First-principles data

crystal & symmetry & theory & shear modulus (Hill average) [GPa] & Young's modulus (Hill average) [GPa] & elastic constant C11 [GPa] & elastic constant C12 [GPa] & elastic constant C13 [GPa] & elastic constant C33 [GPa] \\
\hline
Ca₂AsCl & P3m1, trigonal & PET-MAD-S 1.6 (machine-learned potential) & 9.65 & 26.58 & 62.43 & 22.19 & 22.58 & 64.69 \\